Simulation summary

LuScSi2O7 [C2/m], C2 configuration, 67% heteroatomic pairs; mBJ (remark: doubtful); directionally averaged hole effective mass (harmonic mean): 3.089 mₑ